Calculated properties

SnCs₂O₃ [Cmcm], start: r²SCAN / G0W0 from r2SCAN / smallest direct quasiparticle gap from G0W0 on top of r2SCAN: 4.91 eV / ΔEg (direct minus fundamental, G0W0 from r²SCAN): 0.00 eV
InSr₂Li [Fm3̄m] / r2SCAN / calculated density: 3.57 g/cc / energy relative to the most stable decomposition products: 10 meV per atom / cohesive energy per atom: 2.22 eV atom⁻¹ / density of states at the Fermi energy: 0.58 per eV per atom